Calculated properties

HfMo₂Se₆ in P3̄m1, trigonal; r2SCAN+rVV10 (remark: doubtful: it includes the strain energy of another functional's geometry); formation energy -0.8 eV per atom
PbAl₂TiO₆ in P4/mmm, tetragonal; mBJ (remark: doubtful); hole mass (harmonic mean over directions) 2.902 m_e
ScAlO3 in R3c; r²SCAN; hole mass (harmonic mean over directions) 1.112 m_e
Mg3SeTe2 in P-3m1; PBE; calculated band gap 0.5 eV
TiPtSe₄ in P2/m, monoclinic, at 2 GPa; rev-vdW-DF2 (remark: doubtful); density of states within about 0.2 eV of the Fermi level 0.282 states/eV per atom
ScInS₃, free-standing 2D crystal, lattice parameters set to ScInSe₃ values; HSE06 (remark: doubtful); electron affinity 4.3 eV
ZrHfO₄ in P4̄m2, tetragonal, at 12 GPa; PBE; mean electron effective mass 0.81 electron masses
VOCl in Pmmn, +1.5% biaxial strain in the (001) plane; rVV10; lowest optical phonon at the zone centre (negative if imaginary) -178.2 cm⁻¹